DFT results

Compound  Symmetry  System  Method  Remark  Result
Sr<sub>2</sub>SnI<sub>6</sub>  R-3m  In substitutional on Sn (In<sub>Sn</sub>), sublattice concentration 1/4  DFT (LDA)  doubtful: it includes the strain energy of another functional's geometry  substitutional energy 0.45 eV
Na<sub>4</sub>UO<sub>5</sub> (001) surface  I4/m  film thickness 4.6 Å  r2SCAN+D3(BJ)  -  electron affinity χ 1.88 eV
Cd<sub>2</sub>Zn<sub>4</sub>S<sub>3</sub>Se<sub>3</sub>  P3m1  -  DFT (r2SCAN)  -  unit-cell edge length a 3.992 Å; lattice constant c 19.98 Å
Mg4Pt2PdIn  C2/m  -  DFT (r2SCAN)  -  volume 16.7 A^3/atom
ordered W<sub>1.5</sub>Mo<sub>0.5</sub>Cr (110) surface  P4/mmm  film thickness 6.5 Å  hybrid DFT (HSE06)  doubtful: it includes the strain energy of another functional's geometry  E<sub>surf</sub> 3.75 J m-2
Mn<sub>2</sub>CoZn  F-43m  -  MACE-MPA-0 (machine-learned potential)  -  v<sub>L</sub> (polycrystal) 5.019 km s⁻¹; transverse acoustic velocity v<sub>T</sub> in polycrystalline form 2.512 km s⁻¹; θ<sub>D</sub> from elastic constants 365.2 K
Sr<sub>2</sub>Mg<sub>2</sub>SiSn  P2<sub>1</sub>/m  -  hybrid DFT (HSE06)  -  E<sub>form</sub> -0.52 eV per atom
Rh<sub>7</sub>Ni<sub>2</sub>  P-31m  -  r2SCAN+rVV10  -  volume 13.1 A^3/atom